Relaxed structures from a DFT study of Si on C's site at the perfect 60° dislocation in C (Fd-3m)

They can include metastable forms and reference structures, such as a clean host or a free molecule. Learned potentials proposed many of the starting structures, and made any amorphous part.

The defect in the dipole's cell (C575Si, charge -1, net moment 1 μB), relaxed in r2SCAN:
576
Lattice="12.0139 -12.4428 -0.6618 14.2418 12.4428 0.4701 0 0 10.0687" pbc="T T T"
C 15.648 -0.223 -0.075
C 17.003 0.344 -0.093
C 12.988 -10.642 0.027
C 14.511 -10.137 0.044
C 10.171 -2.404 0.028
C 14.469 -2.337 0.016
C 11.544 -1.85 -0.013
C 15.881 -1.781 0.01
C 10.16 -10.096 0.063
C 10.255 -8.559 0.101
C 14.614 -8.586 0.075
C 16.129 -8.092 0.105
C 11.711 -8.049 0.082
C 11.742 -6.507 0.091
C 16.144 -6.512 0.109
C 8.884 -6.012 0.149
C 13.191 -5.985 0.079
C 17.629 -5.984 0.146
C 8.869 -4.511 0.132
C 13.154 -4.431 0.061
C 17.606 -4.387 0.126
C 10.263 -3.951 0.08
C 14.591 -3.899 0.058
C 7.422 -2.124 0.141
Si 19.173 -2.081 0.057
C 7.451 -6.496 0.223
C 19.135 -3.911 0.173
C 7.205 -0.685 0.197
C 6.019 -4.049 0.328
C 20.995 -1.613 0.339
C 4.588 -4.478 0.396
C 6.043 -2.592 0.36
C 25.524 -0.258 0.438
C 21.247 -0.095 0.385
C 22.73 0.332 0.445
C 3.339 -1.87 0.524
C 22.948 1.869 0.549
C 3.578 -0.317 0.633
C 0.775 0.255 0.641
C 5.086 0.116 0.696
C 20.221 2.574 0.708
C 20.242 4.031 0.741
C 21.676 4.461 0.673
C 5.443 1.658 0.754
C 18.809 6.479 0.846
C 19.05 0.657 0.868
C 7.2 2.149 0.903
C 18.84 2.1 0.92
C 7.139 3.775 0.881
C 8.644 4.355 0.928
C 17.387 4.494 0.934
C 8.619 5.964 0.909
C 17.376 5.996 0.919
C 10.329 1.781 1.043
C 11.756 2.335 1.045
C 16.072 2.398 1.036
C 11.652 3.893 1.002
C 15.987 3.941 0.985
C 13.094 4.425 1.002
C 13.066 5.977 0.987
C 10.115 6.498 0.955
C 14.519 6.498 0.978
C 14.56 8.041 0.989
C 10.145 8.082 0.963
C 11.67 8.578 1
C 16.018 8.55 0.971
C 11.81 10.133 1.042
C 16.125 10.093 1.011
C 9.229 -0.341 1.144
C 10.58 0.223 1.129
C 14.693 1.846 1.073
C 13.315 10.635 1.055
C 13.697 -1.822 1.249
C 13.502 -0.26 1.177
C 17.828 -0.091 1.228
C 14.893 0.288 1.16
C 10.824 -10.625 1.3
C 12.309 -10.115 1.298
C 12.414 -8.569 1.33
C 13.899 -8.058 1.334
C 13.926 -6.501 1.34
C 10.993 -4.455 1.338
C 15.362 -4.407 1.334
C 12.407 -3.919 1.312
C 12.298 -2.362 1.266
C 16.703 -2.271 1.323
C 9.441 -1.921 1.283
C 9.561 -8.037 1.38
C 9.591 -6.518 1.392
C 18.391 -6.509 1.435
C 11.022 -5.994 1.356
C 15.4 -5.983 1.353
C 8.165 -4.054 1.418
C 16.832 -3.855 1.354
C 8.128 -2.587 1.359
C 18.12 -1.61 1.418
C 6.731 -6.009 1.523
C 6.737 -4.533 1.535
C 19.884 -4.354 1.475
C 21.431 -3.821 1.55
C 21.564 -2.234 1.605
C 20.524 0.521 1.596
C 3.896 -3.947 1.693
C 3.966 -2.429 1.742
C 5.367 -2.016 1.703
C 23.135 -1.773 1.651
C 23.357 -0.224 1.694
C 24.865 0.27 1.711
C 22.285 2.412 1.844
C 7.131 -0.626 1.898
C 5.665 -0.5 1.935
C 1.433 -0.275 1.891
C 2.951 0.224 1.914
C 20.855 1.994 1.878
C 22.362 3.93 1.894
C 3.181 1.766 1.963
C 4.773 2.237 2.01
C 4.85 3.812 2.039
C 6.38 4.309 2.107
C 19.526 4.505 2.056
C 19.528 5.984 2.067
C 8.035 1.681 2.226
C 18.163 2.483 2.239
C 9.419 3.852 2.219
C 18.112 3.998 2.18
C 10.888 4.404 2.243
C 15.256 4.447 2.244
C 10.857 5.976 2.228
C 15.235 5.984 2.228
C 7.874 6.482 2.154
C 12.336 6.494 2.245
C 16.666 6.507 2.193
C 16.702 8.023 2.206
C 8.338 0.149 2.302
C 12.531 1.819 2.329
C 16.818 1.907 2.311
C 9.516 2.284 2.259
C 13.936 2.358 2.314
C 13.838 3.912 2.268
C 12.375 8.05 2.256
C 13.864 8.561 2.261
C 13.986 10.11 2.298
C 15.469 10.619 2.296
C 11.338 -0.288 2.422
C 12.726 0.258 2.406
C 17.084 0.377 2.449
C 12.986 -10.641 2.544
C 10.171 -2.406 2.549
C 14.474 -2.335 2.533
C 11.543 -1.851 2.509
C 15.897 -1.784 2.534
C 15.695 -0.221 2.458
C 10.152 -10.101 2.576
C 14.51 -10.134 2.561
C 10.251 -8.561 2.616
C 14.614 -8.583 2.591
C 11.71 -8.05 2.598
C 16.132 -8.087 2.622
C 11.741 -6.507 2.607
C 16.147 -6.504 2.626
C 13.191 -5.986 2.595
C 13.155 -4.431 2.577
C 17.605 -4.362 2.643
C 10.263 -3.954 2.602
C 14.593 -3.898 2.574
C 7.385 -2.046 2.571
C 7.449 -6.503 2.743
C 8.883 -6.019 2.675
C 17.638 -5.974 2.664
C 8.87 -4.52 2.659
C 19.108 -3.784 2.686
C 19.022 -2.146 2.686
C 6.022 -4.03 2.84
C 20.832 -1.656 2.841
C 4.59 -4.469 2.911
C 6.042 -2.555 2.862
C 21.101 -0.123 2.881
C 22.684 0.319 2.946
C 3.348 -1.871 3.048
C 25.522 -0.259 2.955
C 22.93 1.862 3.061
C 3.605 -0.323 3.167
C 5.187 0.116 3.233
C 0.771 0.255 3.158
C 20.221 2.537 3.243
C 21.672 4.452 3.194
C 5.476 1.66 3.277
C 20.239 4.011 3.264
C 7.195 2.142 3.422
C 7.141 3.773 3.403
C 17.386 4.502 3.442
C 8.618 5.958 3.433
C 17.376 6.002 3.428
C 18.811 6.485 3.361
C 18.874 2.024 3.529
C 11.65 3.892 3.521
C 15.986 3.945 3.499
C 8.644 4.352 3.45
C 13.093 4.424 3.52
C 13.065 5.977 3.505
C 10.112 6.497 3.475
C 14.519 6.497 3.496
C 14.56 8.041 3.507
C 10.135 8.083 3.483
C 16.02 8.55 3.49
C 11.661 8.577 3.517
C 16.13 10.093 3.533
C 10.533 0.222 3.635
C 10.318 1.778 3.558
C 14.692 1.847 3.586
C 11.752 2.332 3.562
C 16.07 2.403 3.55
C 11.789 10.131 3.556
C 13.308 10.635 3.569
C 9.14 -0.362 3.653
C 13.503 -0.259 3.685
C 14.891 0.286 3.67
C 10.817 -10.627 3.815
C 12.306 -10.116 3.814
C 12.412 -8.57 3.846
C 15.356 -4.411 3.849
C 12.406 -3.92 3.827
C 12.297 -2.363 3.779
C 16.706 -2.291 3.827
C 9.421 -1.907 3.791
C 13.694 -1.824 3.761
C 17.903 -0.157 3.797
C 13.898 -8.058 3.85
C 9.564 -8.038 3.898
C 9.594 -6.522 3.909
C 13.924 -6.503 3.857
C 11.022 -5.996 3.873
C 15.398 -5.984 3.869
C 10.994 -4.456 3.855
C 8.145 -4.017 3.92
C 16.821 -3.86 3.87
C 8.091 -2.503 3.86
C 18.198 -1.695 3.877
C 18.389 -6.502 3.951
C 6.732 -6.003 4.037
C 6.733 -4.524 4.046
C 19.87 -4.31 3.986
C 21.413 -3.813 4.068
C 21.505 -2.239 4.114
C 3.904 -3.944 4.212
C 5.412 -2.008 4.229
C 23.112 -1.77 4.152
C 23.336 -0.228 4.2
C 24.857 0.27 4.221
C 20.605 0.484 4.176
C 19.128 0.601 4.202
C 3.988 -2.423 4.263
C 1.43 -0.274 4.401
C 2.941 0.224 4.421
C 20.897 1.998 4.404
C 22.303 2.415 4.366
C 22.368 3.931 4.412
C 5.762 -0.534 4.514
C 3.18 1.768 4.473
C 4.774 2.241 4.523
C 4.85 3.815 4.554
C 6.38 4.313 4.623
C 19.522 4.513 4.569
C 19.528 5.989 4.58
C 18.128 2.565 4.742
C 9.416 3.847 4.738
C 18.093 4.034 4.684
C 10.854 5.977 4.747
C 15.236 5.984 4.745
C 7.863 6.499 4.66
C 16.67 6.503 4.711
C 16.707 8.024 4.725
C 8.034 1.658 4.755
C 12.531 1.819 4.844
C 16.803 1.912 4.813
C 9.514 2.275 4.778
C 13.937 2.358 4.829
C 13.839 3.912 4.785
C 10.886 4.402 4.761
C 15.258 4.447 4.761
C 12.334 6.494 4.762
C 12.37 8.05 4.773
C 13.86 8.561 4.777
C 13.982 10.11 4.811
C 15.464 10.62 4.809
C 11.337 -0.289 4.93
C 8.39 0.106 4.89
C 12.726 0.258 4.913
C 14.464 -2.34 5.037
C 11.541 -1.85 5.02
C 15.878 -1.791 5.035
C 15.65 -0.228 4.958
C 17.008 0.334 4.95
C 12.987 -10.642 5.06
C 10.154 -10.101 5.097
C 14.512 -10.136 5.077
C 10.252 -8.562 5.134
C 14.614 -8.584 5.108
C 11.709 -8.051 5.116
C 16.131 -8.089 5.139
C 11.741 -6.508 5.124
C 16.144 -6.506 5.143
C 13.189 -5.987 5.112
C 13.151 -4.433 5.093
C 10.262 -3.952 5.113
C 14.585 -3.902 5.088
C 10.169 -2.404 5.061
C 8.883 -6.013 5.183
C 17.635 -5.973 5.181
C 8.869 -4.512 5.166
C 17.596 -4.365 5.158
C 19.101 -3.776 5.205
C 18.996 -2.166 5.179
C 7.422 -2.124 5.176
C 7.205 -0.685 5.232
C 7.45 -6.497 5.257
C 4.588 -4.478 5.431
C 6.019 -4.049 5.362
C 6.043 -2.592 5.395
C 20.855 -1.655 5.382
C 21.191 -0.125 5.421
C 25.519 -0.259 5.468
C 22.706 0.312 5.479
C 3.34 -1.87 5.558
C 22.937 1.86 5.583
C 3.579 -0.316 5.667
C 5.086 0.116 5.73
C 0.774 0.255 5.673
C 20.219 2.568 5.746
C 21.674 4.459 5.708
C 5.443 1.659 5.789
C 20.241 4.027 5.777
C 19.048 0.65 5.91
C 7.199 2.149 5.938
C 7.138 3.775 5.916
C 8.612 5.972 5.946
C 18.809 6.478 5.88
C 18.837 2.096 5.961
C 11.651 3.894 6.037
C 15.986 3.942 6.018
C 8.641 4.356 5.964
C 13.094 4.425 6.036
C 17.387 4.494 5.969
C 13.065 5.978 6.021
C 17.376 5.996 5.954
C 10.108 6.503 5.991
C 14.519 6.498 6.012
C 14.56 8.041 6.022
C 10.127 8.09 6.004
C 11.658 8.58 6.032
C 16.018 8.55 6.004
C 16.126 10.093 6.044
C 10.329 1.78 6.077
C 14.692 1.846 6.105
C 11.755 2.335 6.079
C 16.072 2.399 6.067
C 11.786 10.133 6.064
C 13.307 10.636 6.079
C 9.229 -0.341 6.178
C 13.499 -0.26 6.208
C 17.832 -0.119 6.228
C 10.58 0.223 6.163
C 14.89 0.286 6.191
C 10.824 -10.625 6.332
C 12.308 -10.116 6.331
C 12.405 -3.919 6.344
C 12.294 -2.362 6.295
C 16.668 -2.285 6.311
C 9.441 -1.922 6.317
C 13.691 -1.824 6.276
C 18.125 -1.7 6.333
C 12.413 -8.57 6.363
C 13.897 -8.059 6.367
C 9.561 -8.037 6.414
C 9.591 -6.518 6.426
C 13.923 -6.504 6.373
C 11.021 -5.995 6.39
C 15.394 -5.986 6.386
C 10.992 -4.455 6.372
C 15.35 -4.414 6.364
C 16.804 -3.863 6.378
C 8.128 -2.587 6.394
C 18.386 -6.504 6.467
C 19.859 -4.3 6.505
C 8.165 -4.054 6.452
C 6.731 -6.009 6.558
C 6.737 -4.533 6.569
C 21.413 -3.803 6.596
C 20.519 0.509 6.642
C 3.896 -3.947 6.727
C 21.539 -2.226 6.651
C 5.367 -2.016 6.738
C 23.131 -1.772 6.664
C 23.357 -0.224 6.722
C 24.864 0.27 6.74
C 3.966 -2.429 6.776
C 7.131 -0.626 6.932
C 1.433 -0.275 6.923
C 2.951 0.224 6.947
C 20.856 1.986 6.914
C 22.286 2.409 6.879
C 22.362 3.928 6.927
C 5.665 -0.5 6.97
C 3.181 1.766 6.996
C 4.773 2.237 7.043
C 4.849 3.812 7.073
C 6.379 4.311 7.14
C 19.526 4.504 7.09
C 19.528 5.983 7.101
C 18.111 3.997 7.214
C 7.86 6.503 7.176
C 16.666 6.507 7.227
C 16.702 8.024 7.24
C 8.338 0.149 7.336
C 8.035 1.681 7.26
C 16.818 1.903 7.331
C 9.516 2.283 7.292
C 13.936 2.358 7.347
C 18.162 2.482 7.272
C 9.419 3.851 7.251
C 13.838 3.912 7.302
C 10.887 4.404 7.276
C 15.256 4.446 7.277
C 10.856 5.978 7.261
C 15.235 5.984 7.262
C 12.335 6.495 7.277
C 12.373 8.051 7.287
C 13.862 8.562 7.292
C 13.984 10.11 7.325
C 15.467 10.62 7.326
C 12.725 0.258 7.439
C 12.53 1.819 7.363
C 11.544 -1.851 7.542
C 15.872 -1.785 7.548
C 11.338 -0.288 7.455
C 15.685 -0.221 7.482
C 17.08 0.373 7.46
C 12.986 -10.641 7.577
C 10.158 -10.094 7.61
C 14.508 -10.135 7.594
C 14.613 -8.585 7.625
C 11.711 -8.049 7.632
C 11.742 -6.507 7.641
C 13.19 -5.986 7.63
C 13.152 -4.432 7.611
C 10.264 -3.954 7.636
C 14.587 -3.899 7.605
C 10.172 -2.406 7.583
C 14.462 -2.334 7.553
C 18.784 -2.197 7.593
C 7.385 -2.046 7.606
C 10.255 -8.558 7.65
C 16.127 -8.091 7.656
C 16.14 -6.512 7.659
C 8.884 -6.018 7.709
C 17.624 -5.982 7.697
C 8.871 -4.52 7.694
C 17.583 -4.38 7.671
C 19.049 -3.77 7.697
C 7.449 -6.503 7.777
C 4.59 -4.469 7.945
C 6.022 -4.03 7.874
C 6.042 -2.555 7.897
C 21.018 -1.609 7.933
C 21.16 -0.121 7.93
C 25.525 -0.258 7.985
C 22.708 0.34 7.982
C 3.346 -1.871 8.082
C 22.945 1.87 8.094
C 3.604 -0.323 8.2
C 0.771 0.255 8.19
C 21.673 4.452 8.227
C 5.187 0.116 8.267
C 5.476 1.66 8.311
C 20.222 2.536 8.276
C 20.239 4.011 8.298
C 7.14 3.774 8.435
C 18.811 6.485 8.395
C 7.195 2.142 8.455
C 15.986 3.943 8.531
C 8.643 4.352 8.477
C 17.386 4.502 8.476
C 8.617 5.959 8.456
C 13.065 5.977 8.538
C 17.376 6.002 8.462
C 10.113 6.499 8.505
C 14.519 6.497 8.529
C 14.56 8.041 8.54
C 10.139 8.085 8.516
C 16.019 8.55 8.523
C 11.668 8.578 8.546
C 10.319 1.778 8.592
C 14.692 1.847 8.619
C 18.875 2.022 8.561
C 11.752 2.332 8.596
C 16.07 2.399 8.58
C 11.65 3.892 8.554
C 13.093 4.423 8.553
C 11.804 10.131 8.581
C 16.128 10.093 8.565
C 13.313 10.635 8.595
C 9.141 -0.362 8.687
C 13.502 -0.259 8.719
C 10.534 0.222 8.669
C 14.889 0.287 8.701
C 10.824 -10.624 8.849
C 12.308 -10.115 8.849
C 12.299 -2.362 8.815
C 16.651 -2.277 8.844
C 9.423 -1.907 8.826
C 13.696 -1.822 8.795
C 18.041 -1.648 8.753
C 17.863 -0.136 8.776
C 12.413 -8.569 8.881
C 13.897 -8.059 8.885
C 9.567 -8.035 8.933
C 9.595 -6.521 8.944
C 13.923 -6.503 8.892
C 11.024 -5.995 8.908
C 15.395 -5.987 8.904
C 10.995 -4.456 8.89
C 15.354 -4.413 8.886
C 12.408 -3.919 8.863
C 16.812 -3.862 8.901
C 8.092 -2.503 8.895
C 18.387 -6.508 8.98
C 19.88 -4.344 9.002
C 8.146 -4.017 8.955
C 6.732 -6.003 9.071
C 6.734 -4.524 9.081
C 21.445 -3.81 9.099
C 21.642 -2.211 9.145
C 3.904 -3.944 9.246
C 23.168 -1.776 9.195
C 23.364 -0.219 9.235
C 20.628 0.489 9.207
C 19.132 0.585 9.217
C 3.987 -2.423 9.298
C 5.411 -2.008 9.263
C 24.867 0.273 9.256
C 1.429 -0.274 9.435
C 20.902 2.002 9.437
C 22.309 2.42 9.399
C 22.371 3.933 9.446
C 5.762 -0.534 9.549
C 2.941 0.224 9.456
C 3.179 1.767 9.508
C 4.773 2.24 9.557
C 4.849 3.813 9.588
C 19.522 4.514 9.602
C 19.528 5.99 9.614
C 18.093 4.034 9.716
C 6.38 4.311 9.656
C 7.873 6.488 9.675
C 16.669 6.503 9.745
C 8.034 1.658 9.789
C 16.802 1.912 9.847
C 9.514 2.275 9.811
C 18.129 2.564 9.772
C 9.417 3.848 9.769
C 13.839 3.911 9.82
C 10.887 4.402 9.794
C 15.258 4.445 9.795
C 10.857 5.975 9.778
C 15.236 5.984 9.779
C 12.336 6.494 9.795
C 16.706 8.024 9.759
C 12.375 8.05 9.805
C 13.863 8.561 9.81
C 13.983 10.11 9.845
C 15.464 10.62 9.844
C 8.39 0.106 9.924
C 12.728 0.259 9.949
C 12.532 1.819 9.879
C 13.938 2.358 9.864
C 11.338 -0.289 9.966
